Simulation summary

Crystal	Case	Theory	Net spin on all the Ag atoms [electrons]	Net spin on all the In atoms [electrons]	Net spin on all the O atoms [electrons]	Net spin on all the Zn atoms [electrons]
ZnO	Ag–In complex (AgZn–InZn), q = +1, S = 1/2, approximately C1 symmetry	PBEsol on HSE06 geometries	0.33	0.00	0.58	0.08